First-principles data

Formula; System; Theory; Remark; Result
reaction Mo(EtCp)2* + H* → Mo(EtCp)* + EtCpH* on Mo(110); EtCpH: 1-ethylcyclopentadiene; harmonic transition-state theory on RPBE//rev-vdW-DF2; "the saddle is only one stage's, and another may be higher; DFT didn't follow the whole path"; "log10 of the site-normalized forward rate constant in s⁻¹ at unit coverages, 200 °C -3.6; log10 of the site-normalized forward rate constant in s⁻¹ at unit coverages, 300 °C -0.6; log10 of the site-normalized forward rate constant in s⁻¹ at unit coverages, 400 °C 1.4; 300 °C reverse rate constant per site at unit coverages, log10(k/s⁻¹) 9.2"
the reaction CH2C(C)C(C)CH2O* → CH2C(C)C(C)CHO* + H* on Ru(0001); -; harmonic transition-state theory on RPBE//rev-vdW-DF2; -; "decadic logarithm of the forward rate coefficient in s⁻¹ at 200 °C 3.7; decadic logarithm of the forward rate coefficient in s⁻¹ at 300 °C 5.3; decadic logarithm of the forward rate coefficient in s⁻¹ at 400 °C 6.5; 300 °C reverse rate constant per site at unit coverages, log10(k/s⁻¹) 2.1"
amidine formation on Ir(111) via Me-amd(ad) + CH3CH2OH(ad) → HMe-amd(ad) + CH3CH2O(ad); HMe-amd: N,N'-dimethylacetamidine, Me-amd: N,N'-dimethylacetamidinate; harmonic transition-state theory on RPBE//rev-vdW-DF2; -; "log10 of the site-normalized forward rate constant in s⁻¹ at unit coverages, 200 °C 3.1; log10 of the site-normalized forward rate constant in s⁻¹ at unit coverages, 300 °C 4.6; log10 of the site-normalized forward rate constant in s⁻¹ at unit coverages, 400 °C 5.6; 300 °C reverse rate constant per site at unit coverages, log10(k/s⁻¹) 13.1"
Rh(CH2CHCH2)3 + H → Rh(CH2CHCH2)2 + CH3CHCH2 reaction with all species adsorbed on Rh(211); -; harmonic transition-state theory on RPBE//rev-vdW-DF2; "the saddle is only one stage's, and another may be higher; DFT didn't follow the whole path"; "log10 of the site-normalized forward rate constant in s⁻¹ at unit coverages, 200 °C -1.4; log10 of the site-normalized forward rate constant in s⁻¹ at unit coverages, 300 °C 1.0; log10 of the site-normalized forward rate constant in s⁻¹ at unit coverages, 400 °C 2.7; 300 °C reverse rate constant per site at unit coverages, log10(k/s⁻¹) -8.4"